rhombohedral LaBi2FeO6 (R3) by PET-OMat-S (machine-learned potential) (remark: without LO-TO splitting) => highest Γ-point phonon frequency 554 cm-1
ottemannite ditin trisulfide by rVV10 => calculated minimum direct band gap 0.563 eV
monoclinic Hg3Zn5S8 (Pm), +2% [010] uniaxial strain by PET-OMAD-S (machine-learned potential) => energy relative to the unstrained structure 1.691 meV/atom, axial stress under uniaxial loading (tensile positive) 1.265 GPa
4H diamond (carbon), +0.8% [0001] uniaxial strain by GGA-PBEsol => energy relative to the unstrained structure 1.348 meV/atom, axial stress under uniaxial loading (tensile positive) 9.933 GPa
L12 Ag3Au (Pm-3m) by WC (remark: doubtful: the pseudopotential, basis or grid may have caused an error) => softest optical mode frequency at q = 0 (negative if unstable) 115.3 cm-1
orthorhombic DyFeGe (Pnma) by GGA-PBE => unit-cell edge length a 6.992 angstrom, length of lattice vector b 4.253 angstrom, c lattice constant 7.285 angstrom
tetragonal KLaSn2O6 (P4/mmm), under 7.5 GPa by r²SCAN => relative volume variation -3.985 %
trigonal CdZn2S3 (P3m1), -2.4% [1-100] uniaxial strain by TPSS => atomic volume 21.5 A^3/atom
orthorhombic HAlO2 (Cmc21) by PBE+D3(BJ) => low-frequency dielectric constant 7.7
SnGeSe2 (Pm) by GGA-PBEsol => calculated E_gap 0.00 eV
Sc2AlBi3 (P-6m2) by GGA-PBEsol => ρ_calc 7.746 g/cm³, mean NN distance 2.964 angstrom, unit-cell edge length a 4.275 angstrom, c lattice constant 10.07 angstrom, mean distance between the bismuth site and the 6 closest atoms 2.986 angstrom
NaCl-type ytterbium(II) selenide by r²SCAN => D(E) averaged from about 0.2 eV below to about 0.2 eV above EF 0.629 states/eV per atom, mean Fermi speed 1.244 10⁵ m/s
tetragonal Re3Mn3In2C2 (P4mm), (110) plane strained biaxially by -0.5% by GGA-PBEsol (remark: not the ground state) => lattice strain Δd/d0 of the (110) planes 0.615 %
4H-SiC (P63mc) by GGA-PBEsol (remark: doubtful: it includes the strain energy of another functional's geometry) => ΔE relative to R3m -0.42 meV/atom
monoclinic CuAlCl4 (cuprous tetrachloroaluminate) (P2/m), +1.2% [100] uniaxial strain by PBE+D3(BJ) (remark: doubtful) => direction-averaged hole mass mh (harmonic mean) 4.746 m_e
cubic Pt2CuHg (Fm-3m) by GGA-PBEsol => D(E) averaged from about 0.2 eV below to about 0.2 eV above EF 0.251 states/eV per atom, mean Fermi speed 7.801 10⁵ m/s
Li2TaNbO6 (R-3) by GGA-PBE => direction-averaged hole mass mh (harmonic mean) 1.758 m_e
C15 KBi2, (001) plane strained biaxially by +1.2% by PET-MAD-S 1.6 (machine-learned potential) => atomic volume 36.3 A^3/atom
2H-WSe2 (P63/mmc), -2% biaxial strain in the (0001) plane by PBE+D3(BJ) => softest optical mode frequency at q = 0 (negative if unstable) 27.80 cm-1
cubic Al2Ru (Fm-3m) by rSCAN => ΔHf -0.37 eV atom⁻¹
GeSe (germanium(II) selenide), isolated sheet by LDA => IP 4.38 eV
tetragonal CoRuGeSi (P4mm), (110) plane strained biaxially by -2% by LDA => D(E) averaged from about 0.2 eV below to about 0.2 eV above EF 0.696 states/eV per atom, mean Fermi speed 2.383 10⁵ m/s, energy relative to the unstrained structure 15.29 meV/atom, half-trace of the in-plane stress tensor (compression negative) -10.25 GPa
rhombohedral YSnPBr (R3m), constrained to the LuSnPBr lattice by rVV10 => calculated E_gap 0.00 eV
Co2NiCu (Pmm2), -1.2% biaxial strain in the (001) plane by r²SCAN => atomic volume 10.7 A^3/atom
Na2Bi2S3Se (Imm2), -3.6% uniaxial strain along [010] by HSE06@PBE => calculated E_gap 0.86 eV
CuSe (Fm-3m) by GGA-PBEsol => D(E) averaged from about 0.2 eV below to about 0.2 eV above EF 0.515 states/eV per atom, mean Fermi speed 8.317 10⁵ m/s
tetragonal Ga2AlAs3 (P-4m2), (110) plane strained biaxially by +1.5% by PBE+D3(BJ) => direction-averaged hole mass mh (harmonic mean) 0.104 m_e
monoclinic MoReSe4 (Cm), constrained to the MoReTe4 lattice by LDA => D(E) averaged from about 0.2 eV below to about 0.2 eV above EF 0.532 states/eV per atom, highest spin magnetic moment among all atomic sites 0.000 μ_B
hexagonal InGaSSe (P-6m2), -3% [0001] uniaxial strain by HSE06@PBE => calculated E_gap 1.10 eV
tetragonal LaZnPO (P4/nmm), (100) plane strained biaxially by -1% by GGA-PBE (remark: without LO-TO splitting) => highest Γ-point phonon frequency 440 cm-1
B2 MgAu (Pm-3m), under 4 GPa by LAK => D(E) averaged from about 0.2 eV below to about 0.2 eV above EF 0.255 states/eV per atom, mean Fermi speed 13.92 10⁵ m/s
tetragonal LaLuTi2O6 (P4/mmm) by GGA-PBE => atomic volume 11.9 A^3/atom